Relaxed structures from a DFT study of the reaction Ni(CO)4* → Ni(CO)3* + CO* on Ni-terminated δ-Ni2Si(100) (axes b < a < c) precovered with 4.8 I per nm²

They can include metastable forms and reference structures, such as a clean host or a free molecule. Learned potentials proposed many of the starting structures, and made any amorphous part.

A slab (I5Ni48Si24), relaxed in rev-vdW-DF2 with the first 32 atoms held:
77
Lattice="10.2355 0 0 -0.551 10.2207 0 0 0 25" pbc="T T F"
Ni 0.311 1.679 6
Ni 7.85 4.234 6
Ni 5.154 6.789 6
Ni 2.457 9.344 6
Ni 4.737 0.949 6.646
Ni 2.041 3.504 6.646
Ni 9.58 6.059 6.646
Ni 6.883 8.614 6.646
Si 9.008 0.055 6.872
Si 6.311 2.61 6.872
Si 3.615 5.165 6.872
Si 0.918 7.72 6.872
Si 2.542 1.332 7.232
Si -0.155 3.887 7.232
Si 7.384 6.443 7.232
Si 4.687 8.998 7.232
Ni 8.507 2.226 7.459
Ni 5.81 4.782 7.459
Ni 3.114 7.337 7.459
Ni 0.417 9.892 7.459
Ni 6.777 0.401 8.104
Ni 4.081 2.956 8.104
Ni 1.384 5.511 8.104
Ni 8.923 8.067 8.104
Ni 0.762 2.154 8.508
Ni 8.3 4.709 8.508
Ni 5.604 7.264 8.508
Ni 2.907 9.819 8.508
Ni 9.268 0.329 9.154
Ni 6.571 2.884 9.154
Ni 3.874 5.439 9.154
Ni 1.178 7.994 9.154
Si 5 1.208 9.302
Si 2.3 3.777 9.336
Si 9.824 6.335 9.302
Si 7.134 8.879 9.364
Si 8.746 2.468 9.78
Si 6.039 5.024 9.77
Si 3.343 7.578 9.769
Si 0.646 10.144 9.78
Ni 2.79 1.596 9.892
Ni 0.095 4.149 9.892
Ni 7.613 6.686 9.944
Ni 4.918 9.239 9.944
Ni 7.221 0.804 10.545
Ni 9.301 8.532 10.545
Ni 4.517 3.402 10.616
Ni 1.806 5.971 10.615
Ni 0.393 1.765 11.044
Ni 7.878 4.285 11.029
Ni 5.195 6.834 10.997
Ni 2.507 9.375 11.029
Ni 4.716 0.919 11.524
Ni 9.551 6.036 11.524
Ni 2.06 3.525 11.596
Ni 6.86 8.589 11.633
Si 6.292 2.562 11.989
Si 3.604 5.154 11.968
Si 0.871 7.698 11.988
Si 2.528 1.279 12.177
Ni 8.509 2.184 12.207
Si -0.207 3.871 12.177
Ni 0.374 9.892 12.207
Ni 5.778 4.743 12.312
Si 7.349 6.468 12.31
Ni 3.076 7.302 12.312
Si 4.715 8.964 12.31
Si 8.372 10.185 12.277
Ni 6.722 0.444 12.948
Ni 8.97 8.013 12.948
Ni 4.046 2.789 13.083
Ni 1.218 5.469 13.083
I 2.341 3.822 14.728
I 6.454 5.321 14.675
I 3.612 8.012 14.676
I 5.465 1.46 14.875
I -0.186 6.809 14.876
